Simulation summary

Compound & Symmetry & System & Theory & Remark & Result \\
\hline
Ti2VAu & P42/mmc & - & PET-OMat-S (machine-learned potential) & - & G_VRH 73.92 GPa; E_VRH 189.8 GPa; elastic modulus C11 259.6 GPa; elastic modulus C12 77.89 GPa; elastic modulus C13 88.57 GPa; elastic modulus C33 293.9 GPa \\
YbNbO4 & #141 & - & GGA-PBEsol & - & Debye temperature from elastic constants 341.1 K \\
CaPbSeO6 & #149 & - & RPA@r2SCAN & - & E_f -1.39 eV per atom \\
A15 Nb3Ge & Pm-3n & - & r²SCAN & - & E_f -0.33 eV per atom \\
Ru3GaGe2 & #191 & - & r²SCAN & doubtful & N(E) within ~0.2 eV of EF 1.087 states/eV per atom \\
Hf2Mn2N & #65 & - & HSE & - & theoretical VBM–CBM gap 0.00 eV \\
ordered Cd0.5Hg1.5PbSiP4 & #5 & - & TM & doubtful: it includes the strain energy of another functional's geometry & E_f 0.14 eV per atom \\
Ag3PS4 & Pmn21 & - & GGA-PBEsol & - & electron effective mass m* 0.20 m_e \\
CoNiCl6 & #162 & - & BEEF-vdW & doubtful: the average over energy may be far from the value at the Fermi level itself, and can even change the other way & N(E) within ~0.4 eV of EF 0.492 states/eV per atom \\
MoCo4Pt & F-43m & - & r²SCAN & doubtful; without LO-TO splitting & highest Γ-point phonon frequency 380 1/cm \\
C5H6N2O4 & #2 & P = 6 GPa & r2SCAN+D3(BJ) & doubtful & electron effective mass m* 2.30 m_e \\
InGaS2 & P3m1 & on the lattice of InGaSe2 & r²SCAN & - & theoretical smallest valence-to-conduction band gap at the same k-point 1.014 eV \\